Cs2Re2S5 (space group R-3c) | r²SCAN+rVV10 | calculated lowest direct bandgap including spin-orbit interaction: 1.09 eV
BaRh3Ge6 (space group Cmcm, No. 63) | DFT-r2SCAN | Ba 5d partial density of states at the Fermi level per eV per Ba atom: 0.28 | Rh 4d partial density of states at the Fermi level per eV per Rh atom: 0.32 | Ge 4s partial density of states at the Fermi level per eV per Ge atom: 0.057 | Ge 4p partial density of states at the Fermi level per eV per Ge atom: 0.27
Rb3SmTm2S6 (space group C2/m, No. 12) | r²SCAN+rVV10 shifted to the HSE06 gap (remark: 4f levels left out) | direct absorption onset at α = 1 μm⁻¹: 3.86 eV | calculated E_onset − Eg: 0.67 eV | direct absorption onset at α = 10 μm⁻¹: 3.94 eV | absorption coefficient at 589 nm from direct transitions: 0.00 per μm | theoretical maximum power conversion efficiency of a 0.5 μm thick solar cell from direct absorption: 0.2 %
La3RhPd2 (space group Cmmm) | DFT-r2SCAN | real part of the relative permittivity at 633 nm: 4.3 | imaginary part of the relative permittivity at 633 nm: 20
KBr2Cl6 (space group C2/c, No. 15) | r²SCAN+rVV10 | magnetization M: 0.11 μ_B/atom
Sc3Mg (space group P63/mmc, No. 194) | DFT-r2SCAN | ε″ (interband, 0.5 eV): 46 | ε″ (interband, 0.75 eV): 42 | ε″ (interband, 1 eV): 34 | ε″ (interband, 1.25 eV): 22 | ε″ (interband, 1.5 eV): 17 | ε″ (interband, 2 eV): 14
CuPdO2 (space group Pmmm, No. 47) | r²SCAN+U | mean atomic volume: 11.7 Å3/atom
Sc2MgPd4Ga (space group P4/mmm, No. 123) | DFT-r2SCAN | elastic stiffness C11: 188 GPa | elastic stiffness C12: 77.6 GPa | elastic stiffness C13: 112 GPa | elastic stiffness C33: 149 GPa | elastic stiffness C44: 49.9 GPa | elastic stiffness C66: 18.2 GPa
ordered Cs1.5Rb0.5TlBr3 (space group C2/m, No. 12) | r²SCAN+rVV10 | minimum thallium–bromine bond distance d_min: 3.36 angstrom | minimum rubidium–bromine bond distance d_min: 3.40 angstrom | minimum cesium–bromine bond distance d_min: 3.55 angstrom
Sr3Ca2Pd2 (space group C2/m, No. 12) | DFT-r2SCAN | mean atomic volume: 34.4 Å3/atom
Er5Ge3C (space group P63/mcm, No. 193) | DFT-r2SCAN | occupation n_5d per Er atom: 2.0 | occupation n_4s per Ge atom: 1.4 | Ge 4s-band center vs. EF (occupied states): -8.17 eV | occupation n_4p per Ge atom: 3.2 | Ge 4p-band center vs. EF (occupied states): -1.93 eV | occupation n_2p per C atom: 3.3
CaTiSeO6 (space group P-31c, No. 163) | DFT-r2SCAN | modulus of rigidity (G): 57.6 GPa | modulus of elasticity: 149 GPa | Poisson's ratio: 0.29 | density: 4.05 g/cm^3 | inverse volume compressibility: 108 GPa | universal elastic anisotropy (AU): 1.1